Zr₂S₃Se, freestanding sheet
functional: HSE06
ionization potential: 6.75 eV

CuAlTe₂, freestanding sheet, uniaxial strain of +1.5% in the sheet plane, transverse to the shortest primitive vector
functional: optB88-vdW
ionization potential: 4.60 eV

HfSTe, sheet, +0.75% biaxial strain in its plane
functional: PBE
remark: doubtful
ionization potential: 5.45 eV

Mg₂H₂O₃, freestanding sheet
functional: HSE06@PBE
ionization potential: 5.11 eV

GeSe, freestanding sheet, +1.5% equibiaxial in-plane strain
functional: MS2
ionization potential: 4.57 eV

Bi₂SeTe₂, freestanding sheet
functional: PBE
remark: doubtful
ionization potential: 5.92 eV

WTe₂, freestanding sheet, uniaxially strained by -1.5% along a shortest lattice vector
functional: PBE
ionization potential: 4.67 eV

Mo₂SSe₃, freestanding sheet, uniaxially strained by +4% along a shortest lattice vector
functional: RPBE
remark: doubtful
ionization potential: 5.21 eV

Ti2Se3S, sheet, +4.5% biaxial strain in its plane
functional: HSE06
ionization potential: 6.89 eV

Ge₂CO₂, freestanding sheet, +3% equibiaxial in-plane strain
functional: PBE+D3(BJ)
ionization potential: 7.47 eV

In₆TeSe₃S₂, freestanding sheet
functional: PBE
remark: doubtful
ionization potential: 6.07 eV

WMoS₄, freestanding sheet, uniaxially strained by +2% along a shortest lattice vector
functional: HSE06@PBE
ionization potential: 6.03 eV